- Ti3Al (10-10) deposited on CrN (100): r2SCAN+rVV10 shortest interatomic distance across the interface 1.99 Å
- rhombohedral LaAlO3 (01-12) deposited on SrO2 (001): r2SCAN+rVV10 shortest interatomic distance across the interface 2.36 Å
- SrMg (111) deposited on trigonal La2O3 (0001): r2SCAN+rVV10 shortest interatomic distance across the interface 2.03 Å, interface dipole potential step ΔV 0.99 eV
- Pd (111) deposited on FeBO3 (0001): r2SCAN+rVV10 shortest interatomic distance across the interface 2.11 Å, interface dipole potential step ΔV -0.90 eV